DFT results

When the As_N-Mn_Ga complex in wurtzite gallium nitride (space group #186) (charge +1, spin 3/2, about Cs symmetry, nucleus: Ga with 4 N at 1.92 to 1.98 Å, 2.88 Å from the atom with the most spin) is calculated with DD-PBE0 on HSE06 geometries (remark: the isotropic part lacks core polarization), the A_iso(⁶⁹Ga) is 17.7 MHz and the ⁶⁹Ga anisotropic hyperfine parameter b (A∥ = a + 2b) is 1.03 MHz.